Computed values

With rev-vdW-DF2, we obtain for the band of the Si-O stretch of OH bonded to Hf and Si (one mode per cell) at the reacting site before the step O-HfI3* + H2O → O-HfI2(OH)* + HI (earlier: HfI4 binds at O-H and loses I as HI) on α-cristobalite SiO2(101) with 4.9 single silanols per nm² (1.6 nm² cell) (remark: not checked against measurements; less sure, as it couples to atoms that were held) an IIR per cell (E ⊥ surface) of 41 km/mol.
With DFT-HSE06, we obtain for a pair made of an oxygen vacancy and an yttrium-for-lanthanum substitution (V_O–Y_La) in hexagonal La2O3 (charge -1, spin 1/2, on the O site with 6 La at a mean 2.73 Å, about C1 symmetry, nucleus: Y with 6 O at 2.22 to 3.05 Å, part of the defect, 5.19 Å from the atom with the most spin) (remark: this charge is never the stable one; the defect's images may have set the spin's place) a ∫(ρ↑ − ρ↓) dV over the atom's Voronoi cell of 0.078 electrons, a s-orbital spin population in the atom's PAW sphere of 0.001 electrons, a p contribution to the site's PAW-sphere spin magnetisation of 0.008 electrons, an atomic d spin population ρd (PAW sphere) of 0.049 electrons and a f-projected spin magnetization within the atom's PAW sphere of 0.003 electrons.
Calculations on an anatase TiO2/SiO2 (001) superlattice (5 and 1 cation planes in turn, stress-free, space group I-4m2) with DD-PBE0 on r2SCAN+rVV10 geometries (remark: not checked against measurements; functionals give different space groups) yield a calculated energy band gap of 3.19 eV.
With DFT-PBEsol, we obtain for a copper-for-carbon substitution (Cu_C) in 3C-SiC (#216) (neutral, 3 unpaired electrons) (remark: its small supercell probably lowers the symmetry; from a small supercell, whose images affect the defect strongly) a shortest Cu–Si distance around Cu (×4) of 2.13 Å and a longitudinal force constant ΦL(Cu–Si) for the 4 Si atoms nearest to Cu of 12.0 eV/Å².
With RPBE, we obtain for Nb diffusion along the coincidence interface of Rh(111) with Al-terminated α-Al2O3(0001) (matched at 3:1 surface cells, rotated by 30°, Al2O3 strained by -2.2% and -2.2%) (remark: the same calculation in r2SCAN missed its lab check; an idealized interface; the cell's two interfaces act on each other across the thin layer) an energy penalty for substitutional occupancy by Nb relative to its most stable state there of 0.00 eV.
Calculations on Al on Mg's site next to interstitial H in MgO (Fm-3m) (charge +1, spin 1/2, about Cs symmetry, nucleus: O with 1 H at 1.91 Å and 6 Mg at 2.06 to 2.18 Å, 1.91 Å from the atom with the most spin, mean of 2 alike) with PBEsol on HSE06 geometries (remark: this charge is never the stable one) yield a ¹⁷O hyperfine coupling (Axx + Ayy + Azz)/3 of -84.0 MHz, an anisotropic ¹⁷O hyperfine coupling constant b (A∥ = a + 2b) of -20.5 MHz, an electric quadrupole interaction constant eQV_zz/h of O-17 of -0.69 MHz and a ∫(ρ↑ − ρ↓) dV over the atom's Voronoi cell of 0.128 electrons.
Calculations on monolayer AlInTe3 in the α-In2Se3 structure with atomic sequence Te–Al–Te–In–Te from bottom to top (the polar form is the one with its fourfold metal below, in the reversed form with its fourfold metal above, on the polar form's lattice) with DFT (LDA) (remark: not checked against measurements) yield a calculated energy band gap of 0.93 eV.
Calculations on an O atom (bonded to 2 Ga and 1 Zn at 1.84 to 1.97 Å) in a-InGaZnO (In:Ga:Zn = 1:3:2) (defect-free, quenched sample 6) with LAK on r2SCAN geometries (remark: such values missed their lab check; a learned potential made the glass) yield a ¹⁷O QCC (C_Q) of 4.67 MHz.
With HSE06+D3(BJ), we obtain for an O vacancy near the interface of amorphous HfO2 on monolayer WSe2 (6.3 Å into the amorphous HfO2 from interface 1, total charge 0, reaction: among the atoms of the O vacancy + H2, a step that breaks Hf-O, Hf-O, Hf-O and Hf-H and forms Hf-H and Hf-O) (remark: one path at one site in one model; a more direct path may be much lower; not checked against measurements) a reverse reaction barrier of 0.29 eV.
With r2SCAN ΔSCF on r2SCAN+rVV10 geometries, we obtain for a surface Ti atom (bonded to 5 O, and to N of the adsorbate; 1.6 Å below the adsorbate-free surface's top heavy atom; one of 2 alike) beside intact adsorbed N2H4 on hydroxylated anatase TiO2 (001) facet with 4.7 singly coordinated OH groups per nm² (coverage 0.78 per nm²) (remark: the real surface's full reconstruction is left out; less sure for a transition metal in a compound) a ΔEB(Ti 2p3/2) relative to the substrate line of -0.10 eV, a Ti 2p3/2 CLS in the initial-state approximation, relative to the substrate peak of -0.26 eV and a final-state (screening) contribution to the Ti 2p3/2 binding energy shift from the substrate line of 0.16 eV.
With rev-vdW-DF2, we obtain for atomic I adsorbed on Al-terminated θ-CuAl2(001) precovered with 15.7 Al per nm² (1.46 nm² cell) a d(I_ads–Al_surf), shortest of 2.57 Å.
Calculations on Ga on Ge's site next to a vacancy of Ge in diamond-cubic Ge (Fd-3m) (in its lowest form at each charge) with DD-r2SCAN (remark: the spin is unsure) yield a trap level Et − Ev (-1/-2) of 0.40 eV, a pressure coefficient of the (-1/-2) charge transition level with respect to the valence band edge of -5 meV/GPa and a ∂(E_CBM − ε(-1/-2))/∂P of 53 meV/GPa.
Calculations on an In atom (bonded to 5 O; 3.56 Å from the defect) at an O vacancy (charge +2; the missing O was bonded to 4 In; nearest metals In at 2.5 Å, In at 2.5 Å, In at 2.5 Å, In at 2.7 Å and In at 3.5 Å) in amorphous In2O3 with DFT-r2SCAN (remark: not checked against measurements; a learned potential made the glass; without the cell's charged background, about 0.2 eV higher per unit of positive charge; with the core hole its sign may differ) yield an initial-state In 1s core-level binding energy shift relative to the In average in the defect-free film of 0.28 eV and an In 1s BE shift (initial state only, same atom, defective minus pristine) of 0.10 eV.
With CCSD(T)//ωB97X-D3(BJ), we obtain for gaseous MoCp(OMe) (name: (cyclopentadienyl)(methoxo)molybdenum) (remark: not checked against measurements) a vertical ionisation energy (VIE) of 6.17 eV, an IP_ad of 5.97 eV, a vertical electron affinity (VEA) of 0.50 eV, an adiabatic electron affinity EA_ad of 0.57 eV and a VDE (anion) of 0.55 eV.
Calculations on a pair made of an oxygen vacancy and a zirconium-for-hafnium substitution (V_O–Zr_Hf) in orthorhombic HfO2 (#29) (charge +1, spin 1/2, on the O site with 3 Hf at a mean 2.10 Å, about C1 symmetry, nucleus: Zr with 6 O at 2.11 to 2.21 Å, part of the defect and with the most spin) with DFT-HSE06 (remark: the electron may be partly the host's own) yield a f-projected spin magnetization within the atom's PAW sphere of 0.001 electrons.
With DFT-HSE06, we obtain for Zr on As's site in α-As2Te3 (C2/m) (on the 4i site with 6 Te neighbours at a mean 2.87 Å) (remark: spin-orbit coupling matters here, and is left out; less sure for a partly filled d or f shell; a charge may not be stable; this method missed its lab check) a trap depth Ec − Et (+1/-3) of 0.06 eV.
Calculations on Al on Si's site next to P on Si's site in ZrSiO4 (I41/amd) (charge 0) with DFT-r2SCAN yield a Bader charge of one O atom 3.5 Å from the defect center of -1.42 e, a mean QTAIM charge q(Zr) of 2 atoms 4.1 Å from the centre of the defect of 2.75 e, a Bader charge of one O atom 4.1 Å from the defect center of -1.49 e and a Bader charge of one O atom 4.2 Å from the defect center of -1.49 e.
Calculations on outward S diffusion at NiSi2(111) (Si-terminated) (2.0 S atoms/nm², from its most stable site up to 2.58 Å deep to that on the surface) with RPBE on rescaled rev-vdW-DF2 geometries (remark: not checked against measurements; a host atom moved far off its site; metastable, as a structure with a displaced host atom lies lower; the saddle leads to a state with a displaced host atom) yield an overall activation barrier Ea (not ZPE-corrected) of 0.11 eV.
With rev-vdW-DF2, we obtain for SiH3NMe2 adsorbate on the bare Nb(110) surface (coverage 0.81 per nm², intact) (remark: at best metastable, as a reacted form is lower in r2SCAN+rVV10) a length of the shortest adsorbate-to-surface Si-Nb bond of 2.64 Å.
Calculations on a pair made of a titanium-for-hafnium substitution and a phosphorus-for-silicon substitution (Ti_Hf–P_Si) in tetragonal HfSiO4 (#141) (in its lowest form at each charge) with DFT-r2SCAN (remark: the supercell may bias an open shell's anisotropy; not checked against measurements) yield a minimum principal component of the elastic dipole tensor, charge state -1, Fermi level at the valence band maximum (positive for expansion) of 2.4 eV, a median eigenvalue of Pij for q = -1 and EF = Ev (positive = lattice expansion) of 3.4 eV and a maximum eigenvalue of the elastic dipole tensor Pij for q = -1 and EF = E_VBM (positive = expansive) of 5.8 eV.
Calculations on the splitting of surface-bound Si2Cl6 into adsorbed SiCl2SiCl3 and one chlorine adatom on the silicon-terminated (112) face of tetragonal MoSi2 precovered with 4.8 bromine atoms per square nanometer (1.24 nm² cell) with rev-vdW-DF2 (remark: this method missed its lab check on clean surfaces' barriers; the surface itself rearranges; the layer rearranges into a higher form than its reference, and a lower one may exist; the saddle is mainly another motion than the bond's breaking) yield an activation energy (Ea) relative to the adsorbed reactant state of 1.62 eV and a transition-state energy referenced to the vapor-phase reactant of 1.24 eV.
Calculations on a Zn atom (bonded to 4 O; 3.12 Å from the defect) at interstitial H (charge +1; as a hydroxyl; nearest metals Zn at 2.3 Å, Ga at 2.6 Å, Ga at 2.7 Å, In at 2.9 Å and Zn at 2.9 Å) in amorphous In-Ga-Zn oxide (In:Ga:Zn = 1:1:4) with DFT-r2SCAN (remark: such values missed their lab check; a learned potential made the glass) yield a C_Q(⁶⁷Zn) of -17.3 MHz and an electric field gradient asymmetry parameter of 0.76.
With r2SCAN+rVV10, we obtain for the removal of one surface atom as W(g) on Br-adsorbed W(110) (θ = 1.2 Br/nm², initially adsorbate-free surface) (0.85 nm² cell) (remark: not checked against measurements; an upper bound) a minimum removal energy over the sites sampled, any ligands coming from the surface of 9.88 eV.
With PBEsol on HSE06 geometries, we obtain for N on O's site next to Zr on Al's site in α-Al2O3 (R-3c) (charge +1, spin 1/2, about C1 symmetry, nucleus: Al with 5 O at 1.81 to 2.03 Å and 1 N at 1.93 Å, 1.93 Å from the atom with the most spin) (remark: the isotropic part lacks core polarization) an isotropic component of the aluminum-27 hyperfine interaction of -20.7 MHz and an axial part b of the aluminum-27 hyperfine interaction (A∥ = A_iso + 2b) of 1.15 MHz.
With HSE06-D3(BJ)//r2SCAN+rVV10, we obtain for the reaction AlCl3(g) → AlCl2* + Cl* (dissociative adsorption; AlCl2 goes to the N atom and Cl to the Ga atom) at two top atoms that face each other across a trough (bare Ga and bare N) on clean GaN(10-10) (1.32 nm² cell) (remark: r2SCAN+rVV10 missed its lab check on barriers) a forward reaction barrier from the adsorbed state of 0.24 eV, a transition-state energy relative to the separated reactants of -3.46 eV and a reverse barrier relative to an intermediate state of 0.17 eV.
Calculations on the gas-phase protolysis MoCl3F3 + HCl → MoCl4F2 + HF with CCSD(T)//ωB97X-D3(BJ) (remark: the same calculation in ωB97M-V missed its lab check on transition metals' reaction enthalpies) yield an enthalpy change from reactants to products at 298 K of 12.8 kJ/mol.
With DFT-HSE06, we obtain for a platinum interstitial (Pt_i) in cubic GaAl3P4 (#215) (an ordered alloy) a minimum Pt–P interatomic distance in charge state +2 of 2.16 Å and a minimum Pt–P interatomic distance in charge state +1 of 2.24 Å.
With PBEsol ΔSCF on r2SCAN+rVV10 geometries, we obtain for an O atom (bonded to C and Al, and to Zr of the surface) of intact adsorbed AlMe2(OiPr) on hydroxylated monoclinic ZrO2(-111) surface (4.5 bridging OH/nm²) (coverage 0.75 per nm²) (remark: its lab check passed, but had no case like this; a bond of the surface opens) an O 1s BE (vs. E_vac of the adsorbate-free surface, one-point calibration to experiment) of 536.27 eV and a ΔEB(O 1s) relative to the substrate line of 1.44 eV.
Calculations on an ordered monolayer of the alcohol C10H5F17O (R-OH → RO* + H*, R = 1H,1H,2H,2H-perfluorodecyl, H* on a surface anion) on clean AlN(10-10) surface (2.16 molecules per nm², 1 per cell) with rev-vdW-DF2 (remark: this kind of calculation missed its lab check; such changes were mostly too negative) yield a ΔΦ (vacuum level shift, no band bending) of -0.40 eV.
Calculations on the reaction Mg(C5H5)2(g) → MgC5H5* + C5H5* (dissociative adsorption; MgC5H5 goes to the Ga atom and C5H5 to the P atom) at two top atoms that face each other across a trough (bare Ga and bare P) on clean GaP(110) (1.25 nm² cell) with r2SCAN+rVV10 yield a zero-point correction to E_ads before reaction of 0.01 eV and a difference in zero-point energy between the product and the separated reactants (product minus reactants) of 0.03 eV.
With r2SCAN+rVV10, we obtain for one Zr atom on a free-standing octahedral (1T) PtS2 monolayer missing one S atom from its upper face (at its deepest site) (remark: at its deepest site the atom has taken the place of one Pt, which it pushed off; a lower state that displaces an atom of the sheet isn't counted) a height above the mid-plane of the sheet of 0.30 Å, a Zr Bader charge of 2.03 e, a Zr magnetic moment (Hirshfeld) of 0.00 μ_B, a M_tot of 0.0 μ_B, a shortest Zr–Pt distance d_min of 2.43 Å and a shortest Zr–S distance d_min of 2.54 Å.
With optB88-vdW on rev-vdW-DF2 geometries, we obtain for an ordered monolayer of the sulfonic acid C18H38O3S (R-SO3H → RSO3* + ½ H2, R = octadecyl) on (111) face of bare silver (remark: not checked against measurements; a small difference, which magnifies errors) an energy change per molecule added on taking the packing density from 3.47 to 3.97 per nm² (negative if energy is released) of -2.7 eV and an energy change per molecule added on taking the packing density from 3.97 to 4.63 per nm² (negative if energy is released) of -3.6 eV.